DFT results

MgPd7Sb2As2 in C2/m, #12, P_As, site fraction 1/8 | r²SCAN+rVV10+SOC | mean density of states in a window of roughly ±0.4 eV centred on EF: 0.424 states/eV per atom
Pd6Sn2Te in P-62m, #189, neutral Pd_Sn, cell size N_atoms = 27 | HISS | mean density of states in a window of roughly ±0.4 eV centred on EF: 0.228 states/eV per atom
Nb2CuSn in P4/mmm, #123, neutral V_Cu, cell size N_atoms = 32 | DFT-PBEsol | mean density of states in a window of roughly ±0.4 eV centred on EF: 0.546 states/eV per atom
Mn8V3FeAl4 in Pm-3m, #221 | DFT-PBEsol (remark: doubtful) | mean density of states in a window of roughly ±0.4 eV centred on EF: 0.790 states/eV per atom | near-EF spin polarization: -50.70 % | max. atomic spin moment ms: 1.387 μ_B | energy relative to the composition-weighted average of Mn2FeAl and Mn2VAl in their Fm-3m forms: -13.75 meV/atom
InGaNAs in Pmm2, #25 | optPBE-vdW | mean density of states in a window of roughly ±0.4 eV centred on EF: 0.177 states/eV per atom
Pd10CdGaAs2 in Pmmm, #47, Ag_Pd (next to 2 As), 10% Ag substitution | LAK (remark: doubtful: the average over energy may be far from the value at the Fermi level itself, and can even change the other way) | mean density of states in a window of roughly ±0.4 eV centred on EF: 0.215 states/eV per atom
Ag2RhCl6 in R-3 | r²SCAN+D3(BJ) | mean density of states in a window of roughly ±0.4 eV centred on EF: 0.890 states/eV per atom
SnGe5Si8 in R3m, #160, neutral Ge_Si (site 1 of 8), cell size N_atoms = 42 | hybrid DFT (HSE06) | mean density of states in a window of roughly ±0.4 eV centred on EF: 0.049 states/eV per atom